DFT results

According to DFT (LDA), CuSe (space group P4/nmm, #129) has a DOS within ~0.2 eV of EF of 0.615 states/eV per atom and an average band velocity magnitude at EF of 4.965 10⁵ m/s.

According to DFT (r2SCAN), ErYInCd (space group F-43m, #216) has a DOS within ~0.2 eV of EF of 1.420 states/eV per atom, an average band velocity magnitude at EF of 1.870 10⁵ m/s, a spin polarization P close to the Fermi level of -52.29 % and a largest local magnetic moment (spin contribution) of 2.776 μ_B.

According to DFT (PBE), NaSn3 (space group Pm-3m, #221) has a DOS within ~0.2 eV of EF of 0.431 states/eV per atom.

At the r2SCAN+rVV10 level, Ni3Sn2Bi2 (space group Cm, #8) (+3% uniaxial strain along [100]) shows a DOS within ~0.2 eV of EF of 0.424 states/eV per atom.

At the DFT (PBE) level, MoGeSi (space group I4mm) shows a DOS within ~0.2 eV of EF of 0.154 states/eV per atom and an average band velocity magnitude at EF of 4.234 10⁵ m/s.

When Ni3Fe (Cu3Au type (L1_2), Pm-3m) at ambient pressure is measured, the ordered moment is 2.97 μB (for Fe, 298 K, neutron diffraction and magnetization). According to WC, Ni3Fe (space group R-3m) (at 12 GPa) has a DOS within ~0.2 eV of EF of 1.145 states/eV per atom, an average band velocity magnitude at EF of 2.833 10⁵ m/s, a spin polarization P close to the Fermi level of -61.30 % and a largest local magnetic moment (spin contribution) of 2.339 μ_B.

At the rev-vdW-DF2 level, ordered PbSi1.5Ge2.5 (space group I-4m2, #119) (on the lattice of Sn2Si3Ge5) shows a DOS within ~0.2 eV of EF of 0.071 states/eV per atom.

According to DFT (PBE), EuPdPtAs2 (space group P4/nmm) (+3% biaxial strain in the (001) plane) (remark: doubtful) has a DOS within ~0.2 eV of EF of 0.952 states/eV per atom and a spin polarization P close to the Fermi level of 51.13 %.